formula & space group & case & method & remark & result \\
\hline
tetragonal Na₂InGaTe₄ & I4̄2m & - & PET-OMAD-S (machine-learned potential) & without LO-TO splitting & highest Γ-point phonon frequency 217 1/cm \\
Mg3ZnSeS2Te & Pmm2 & Pmm2 order with 57% unlike pairs & HSE06 & - & cell length a 4.127 Å; b lattice parameter 4.175 Å; lattice parameter c 11.67 Å; crystal density 3.378 g/cc; average nearest-neighbour interatomic distance 2.490 Å \\